α-cristobalite SiO2(101) with 4.9 single silanols per nm², reaction Si-O-H* + LaCp3 → Si-O-La(C5H5)2* + CpH (next cycle's ligand exchange; following O-H* + SiCl4 → O-SiCl3* + HCl and then O-SiCl3* + H2O → O-SiCl2(OH)* + HCl and then O-SiCl2(OH)* + H2O → O-SiCl(OH)2* + HCl and then O-SiCl(OH)2* + H2O → O-Si(OH)3* + HCl; the grafted Si is bonded to one O of the surface), 1.63 nm² cell by RPBE//r2SCAN+rVV10 (remark: r2SCAN+rVV10 missed its lab check on barriers) -> ΔE‡ relative to the adsorbed reactants 0.53 eV, transition state energy ETS referenced to the non-interacting reactants 0.69 eV, activation barrier for the reverse reaction, starting from the adsorbed products 0.56 eV